Computed values

MACE-MPA-0 (machine-learned potential) predicts that monoclinic CdHgTe2 (Cm) (ordered, space group Cm, 56% unlike pairs) has a volume of 37 Å³/atom. GGA-PBE gives hexagonal TiMo2C3 (P-6m2) (+4.5% biaxial strain in (0001), no Poisson relaxation) a theoretical band gap of 0.0 eV.